DFT results

(101) face of α-cristobalite (SiO2) bearing 4.9 single silanols (≡Si–OH) per square nanometre, reaction O-H* + BH3 → O-BH2* + H2 (first ligand exchange), 1.63 nm² cell / HSE06-D3(BJ)//r2SCAN+rVV10 with a ωB97M-V cluster correction (remark: not checked against measurements) / reactant Ead (negative for exothermic adsorption): -0.86 eV / E(separated products) − E(separated reactants): -1.32 eV / energy of the adsorbed products relative to the separated reactants, prior to desorption: -1.40 eV / gaseous product desorption energy: 0.09 eV
reaction Mo((CH3)3CN)2(N(CH3)2)2* → Mo((CH3)3CN)(N(CH3)2)2* + (CH3)3CN* on Mo(321) precovered with 1.8 (CH3)3CN per nm², 1.67 nm² cell / RPBE//rev-vdW-DF2 (remark: the clean surface's value is doubtful) / ΔΔE_TS (covered − clean, each vs. gas phase): 1.92 eV
interstitial In in a-SiOₓ with stoichiometry parameter x = 1.75, mean over cells' lowest sites / PBEsol on r2SCAN geometries (remark: not checked against measurements; the glass is a bond-switching model; a charge between them is left out, as it didn't stay on the guest; inside a band) / trap level Et − Ev (3+/+): -0.06 eV
reaction Ru(PF3)* → Ru* + PF3* on Ru(0001) precovered with 5.9 CO per nm², 1.02 nm² cell / r2SCAN+rVV10//rev-vdW-DF2 (remark: the same calculation in rev-vdW-DF2 missed its lab check on clean surfaces' barriers; a bond is so stretched that an adsorbate may be little more than its pieces; a ligand is bound by another atom than usual) / reaction barrier measured from the adsorbed reactant: 0.26 eV
Ir(111), with a quarter layer of O in fcc hollows (2×2), C atom (in C9H15Pt; bonded to H, 2 C and Pt, and to Ir of the surface) of the adsorbed product of the step Pt(MeCp)Me3 → C9H15Pt* + H* (Pt(MeCp)Me3 dissociates at a C-H bond of the ring's methyl), coverage 0.98 per nm² / RPBE ΔSCF on r2SCAN+rVV10 geometries (remark: not checked against measurements; the product may have lower forms) / core-level C 1s binding-energy shift (relative to C bonded to H, 2 C and Pt in gaseous Pt(MeCp)Me3, C-C 1.43 Å, C-Pt 2.33 Å, after adding the adsorbate-free surface's work function): -0.10 eV
p(2×2) asymmetric-dimer reconstruction of clean Ge(100), surface Ge atom (bonded to 3 Ge, and to C of the adsorbate; 0.6 Å below the adsorbate-free surface's top heavy atom) beside intact adsorbed pyrrole, coverage 0.78 per nm² / PBEsol ΔSCF on r2SCAN+rVV10 geometries (remark: a 3p hole stands in for the 3d one) / Ge 3d5/2 core ionization energy (relative to the vacuum level of the surface with no adsorbate, calibrated using one experimental peak): 34.08 eV / Ge 3d5/2 binding energy shift relative to the substrate peak: 0.25 eV
dissociation of adsorbed BH2F into adsorbed BHF and H on Rh(100) / harmonic transition-state theory on RPBE//rev-vdW-DF2 (remark: no saddle, as the path falls straight to the products; further bonds break past the saddle) / lg(k_fwd/s⁻¹) at 200 °C: 12.1 / lg(k_fwd/s⁻¹) at 300 °C: 12.1 / lg(k_fwd/s⁻¹) at 400 °C: 12.1 / log10 of the reverse reaction rate per site in s⁻¹ at unit coverages and 300 °C: 4.8 / log10 of the probability of reaction per surface impingement from the gas at 300 °C: -1.9
N_O point defect close to the interface of amorphous HfO2 on amorphous SiO2, 1.3 Å into the amorphous HfO2 from interface 1, at a site bonded to 3 Hf / HSE (remark: one site in one model; a metastable level; this method missed its lab check) / Fermi level above the amorphous HfO2 VBM at which charge states 0 and -1 have equal formation energy: 1.95 eV / energy from the 0/-1 transition level up to the amorphous HfO2 CBM: 3.60 eV / Fermi level above the amorphous SiO2 VBM at which charge states 0 and -1 have equal formation energy: 2.77 eV / energy from the 0/-1 transition level up to the amorphous SiO2 CBM: 4.70 eV
ZnInGaO4 (space group No. 160), Er incorporated on the In sublattice, ordered cell, neutral defect density 1e20 cm⁻³ / r2SCAN + T-matrix and Boltzmann transport (remark: this method missed its lab check; the real, disordered material conducts heat much less well) / average phonon-defect scattering rate at 1.5 THz due to force-constant changes only: 0.093 ns⁻¹
cubic BN (space group F-43m, no. 216), point defect Pt_B / r²SCAN / Bader charge on Pt for defect charge state q = +3: 1.27 e / Bader charge on Pt for defect charge state q = +2: 1.15 e / Bader charge on Pt for defect charge state q = 0: 0.83 e / Bader charge on Pt for defect charge state q = -1: 0.59 e / Bader charge on Pt for defect charge state q = -2: 0.32 e / Bader charge on Pt for defect charge state q = -3: 0.05 e
shorted capacitor of wurtzite Al0.67Sc0.33N (0001) on Mo(110) and under Al(111), 8 cation planes thick, ordered alloy with zigzag chains of the rarer cation, bcc Mo and fcc Al strained to fit the film, abrupt single-domain model, polarized away from the top interface, planes counted from the interface that the polarization points away from / r2SCAN+rVV10 (remark: not checked against measurements; an electrode reconstructed) / Bader charge averaged over the cations in cation plane 7: 2.22 e / Bader charge averaged over the cations in cation plane 8: 2.04 e
(111)-oriented silicon with its outermost atoms capped 1:1 by OH, Mo atom (in Cl2MoO2; bonded to 2 O and 2 Cl, and to 2 O of the surface) of reacted MoO2Cl2 (split into Cl2MoO (on O) and O (on Si)), coverage 0.87 per nm² / HSE06 ΔSCF on r2SCAN+rVV10 geometries (remark: its lab check passed, but had no case like this; an idealized termination; its calibration, in a metal, may not carry over; other products may be lower; less sure, as electrons probably drifted into a level that the hole pulls down; less sure for a transition metal in a compound) / Mo 3d5/2 core ionization energy (relative to the vacuum level of the surface with no adsorbate, calibrated using one experimental peak): 234.97 eV
gas-phase dissociative electron attachment e⁻ + GeF(hmds) → Ge(hmds)⁻ + F, hmds: bis(trimethylsilyl)amido / B2GP-PLYP-D3(BJ)//ωB97X-D3(BJ) (remark: not checked against measurements) / thermochemical onset at 0 K: 4.75 eV
an extra Sn atom in amorphous Ta3N5, charge +2, mean over cells' lowest sites / r²SCAN (remark: a learned potential made the glass) / Bader effective charge of Sn, positive for electron loss: 1.35 e / net spin moment: 0.0 μ_B
freestanding (101)-oriented tetragonal Hf0.5Zr0.5O2 (P42/nmc) thin film with a thickness of 6 cation layers, indexed on a 3.6 × 3.6 × 5.2 Å cell, Hf and Zr in alternate planes, bare, doped with 1 Mg for Hf and 1 O vacancy per 45 Å² cell, dopants in the outermost cation layer / r2SCAN+rVV10 (remark: not checked against measurements; the doped film is only metastable) / mean effective coordination number (ECoN) of Mg: 4.2 / ⟨d_bond⟩ of Mg: 2.087 Å / mean QTAIM charge of Mg: 1.72 e / minimum Mg–oxygen vacancy separation: 4.00 Å / average change in host bond vectors far from the dopant sites: 0.01 Å
ZnO, (Sn_Zn–Al_Zn) defect complex, charge +1, Cs symmetry, local vibrational mode: the 2nd highest of 7 / r²SCAN (remark: the structure may be metastable in r2SCAN) / proportion of the vibrational mode's kinetic energy localised on the aluminum of the defect: 0.41 / kinetic energy distribution (KED) fraction for the more strongly contributing of 2 O atoms located 1.78 Å from the defect Al: 0.30 / fraction of the mode's kinetic energy on an O atom 1.78 Å from the defect's Al (smaller fraction of 2 such atoms): 0.25 / angle between the c axis and the displacement of the defect Al atom: 89 deg
HfZrO4 (space group Pc), C on O's site next to Sr on Hf's site, polar orthorhombic phase, Hf and Zr in alternate (001) planes, charge +1, spin 1/2, on the O site with 2 Hf and 2 Zr at a mean 2.19 Å, about C1 symmetry, nucleus: Zr with 6 O at 2.03 to 2.31 Å and 1 C at 2.28 Å, 2.28 Å from the atom with the most spin / HSE (remark: this charge is never the stable one) / f-orbital spin population in the atom's PAW sphere: 0.002 electrons
C on Si's site near the interface of SiO2 on the polar faces of 4H-SiC (model 3), 5.1 Å into the amorphous SiO2 from interface 1, the Si face, (0001), of 4H-SiC against SiO2, at a site bonded to 4 O, Fermi level at the VBM of 4H-SiC, against graphite and Si / r²SCAN (remark: one site in one model; not checked against measurements) / E_form(q = 0): 7.64 eV / E_form(q = -1): 10.55 eV
β-Si3N4 (space group P63/m), Ir on Si's site, charge 0, spin 1/2, about Cs symmetry, nucleus: Ir with 5 N at 1.86 to 2.49 Å, part of the defect and with the most spin / HSE (remark: transition-metal guests' couplings missed their lab check; the orbital term is left out, and may be large; the isotropic part lacks core polarization; in a test radical the isotropic part was over 25% off the all-electron value) / anisotropic ¹⁹³Ir hyperfine constant b (A∥ = a + 2b): 21.0 MHz
polar orthorhombic (Pca2_1) HfO2, Mg on 3.12% of cation sites, compensating O vacancies on 1.56% of O sites, uncompensated O vacancies on 1.56% of O sites, stress-free, one quasi-random Hf31MgO62 cell / LDA (remark: not checked against measurements) / average low-frequency dielectric constant at constant strain: 21.1 / one third of the trace of the optical dielectric tensor: 5.27 / static dielectric constant for E ∥ a (long axis), clamped cell: 18.7 / κ along b (static, fixed strain): 22.9 / ε33^S (static, polar axis c): 21.7
m-ZrO2, point defect Pt_Zr, charge +2, spin 1, about C1 symmetry, nucleus: O with 1 Pt at 1.93 Å and 2 Zr at 2.12 to 2.20 Å, 2.66 Å from the atom with the most spin / DD-PBE0 on HSE06 geometries (remark: a lower, rearranged state exists) / isotropic part of the ¹⁷O hyperfine tensor: -4.18 MHz / uniaxial hyperfine constant b of the oxygen-17 nucleus (A∥ = a + 2b): -9.15 MHz / eQV_zz/h at the ¹⁷O nucleus: -7.95 MHz / local spin population from Voronoi analysis: 0.112 electrons
intermediate in the aqueous oxidation of the Si-Si bond of SiF3-SiH3 (a cluster model of silicon) by H2O2 with HCl, 3 further explicit waters, etchant at 1 mol/L, its parts already together, multistep oxidation; at this point: adduct / ωB97M-V/SMD//B3LYP-D4 / Si(central)–Si(leaving) Wiberg index: 0.88 / IAO charge on the central Si atom: 1.64 e / leaving-silicon IAO charge: 0.29 e / Wiberg bond index (WBI) for the new Si-O bond: 0.49
defect-free fcc Cu, pulled normal to (-1-15) at 0 K with the lateral lattice held and no shear, in its smallest cell, which allows no slip / GGA-PBEsol (remark: not checked against measurements) / theoretical strength σth (maximum normal stress in tension): 25.6 GPa
cubic OsAl (space group Pm-3m, no. 221), point defect Co_Al, rich limits set by the pure elements or spontaneous vacancies, ignoring other compounds / r²SCAN (remark: not checked against measurements) / dissolution energy of Co from bulk Co (Os-rich): 0.71 eV / dissolution energy of Co from bulk Co (Al-rich): 1.59 eV